Computed values

Compound & Space group & Case & Theory & Remark & Substitutional energy [eV] \\
\hline
Ge$_{3}$C & P-3m1 & As$_\text{Ge}$ (next to 4 Ge), 1 in every 24 substituted & r2SCAN+D3(BJ) & doubtful: it includes the strain energy of another functional's geometry & 0.48 \\
Mg$_{2}$GeSiO$_{6}$ & R3 & Al$_\text{Si}$, 1 in every 4 substituted & SevenNet-0 (machine-learned potential) & - & 0.49 \\